{"formula": "Sc3AsO6", "sg": "P-1, No. 2", "xc": "r2SCAN+rVV10", "enthalpy of formation [eV per atom]": -3.22}
{"formula": "In2S3", "sg": "P61, No. 169", "xc": "r2SCAN+rVV10", "enthalpy of formation [eV per atom]": -0.73, "measured": "In2S3 (I41/amd): formation enthalpy = -355.6 kJ/mol (298 K)"}
{"formula": "CoMn2S3", "sg": "Pmmn", "xc": "r2SCAN+rVV10", "enthalpy of formation [eV per atom]": -0.74}
{"formula": "V2O5", "sg": "C2", "xc": "r2SCAN+rVV10", "enthalpy of formation [eV per atom]": -2.47, "measured": "V2O5 (Pmmn): formation enthalpy = -1600 kJ/mol (298 K)"}